First-principles data

With r²SCAN+rVV10, we obtain for one CO2 molecule in a-GeSe$_{2}$ (bottleneck of one cell, d(center–nearest atom) = 2.42 Å in the unperturbed host, guest–host d$_{min}$ = 2.83 Å for O···Se) (remark: a learned potential made the glass) a length of the hop over the barrier of 3.8 Å, a largest net move of an atom of the glass in the hop over the barrier of 1.0 Å, a barrier of that single hop from its shallower side (at coarser settings) of 0.12 eV and a barrier of that single hop from its deeper side (at coarser settings) of 0.77 eV.